Task: estimate the r2SCAN + SOC result for electrons in Ba2GaSnAs (P21/m) (remark: The undoped crystal's own electrons and holes change the coefficient by 10 μV/K or more up to 10¹⁹ per cm³ at 300 K, up to 10²⁰ at 600 K and up to 10²⁰ at 900 K, and the second set's often at heavier doping and lower temperature too. Those values, of which some even have their sign reversed, hang on the gap, and on giving electrons and holes the same relaxation time. r2SCAN usually makes a gap too narrow. HSE06 gives these bands a gap of 0.22 eV).
Answer: (S²σ/τ)_max at T = 300 K 14 ×10¹⁰ W/(m K² s), (S²σ/τ)_max at T = 600 K 26 ×10¹⁰ W/(m K² s) and (S²σ/τ)_max at T = 900 K 32 ×10¹⁰ W/(m K² s)

Task: estimate the HSE06 + SOC result for electrons in CaCdSn (P-62m).
Answer: highest power factor normalised by the relaxation time at 900 K with a Seebeck coefficient of magnitude no less than 100 microvolts per K 66 ×10¹⁰ W/(m K² s)

Q: What does HSE06 + SOC give for holes in Cu2GaAlS4 (I-4)?
A: The (S²σ/τ)_max at T = 300 K is 16 ×10¹⁰ W/(m K² s), the (S²σ/τ)_max at T = 600 K is 45 ×10¹⁰ W/(m K² s) and the (S²σ/τ)_max at T = 900 K is 68 ×10¹⁰ W/(m K² s).

Q: What does r2SCAN + SOC give for mobile holes (h⁺) in ordered W0.5Mo0.5Te2 (Cmm2) (remark: The undoped crystal's own electrons and holes change the coefficient by 10 μV/K or more up to 10¹⁹ per cm³ at 900 K, and the second set's often at heavier doping and lower temperature too. Those values hang on the gap, and on giving electrons and holes the same relaxation time. r2SCAN usually makes a gap too narrow. HSE06 gives these bands a gap of 1.07 eV)?
A: The (S²σ/τ)_max at T = 300 K is 6.7 ×10¹⁰ W/(m K² s), the (S²σ/τ)_max at T = 600 K is 17 ×10¹⁰ W/(m K² s) and the (S²σ/τ)_max at T = 900 K is 29 ×10¹⁰ W/(m K² s).